Computed values

gas-phase reaction LaEtCl2 → LaCl2 + Et | PBE0-D3(BJ) (remark: not checked against measurements) | bond dissociation enthalpy at 298 K 263.6 kJ/mol | reaction entropy at 298 K and 1 bar 172 J/(mol K)
gas-phase reaction W(NtBu)2(OEt)2 → W(NtBu)2(OEt) + OEt | PBE0-D3(BJ) (remark: not checked against measurements) | bond dissociation enthalpy at 298 K 410.3 kJ/mol | reaction entropy at 298 K and 1 bar 225 J/(mol K)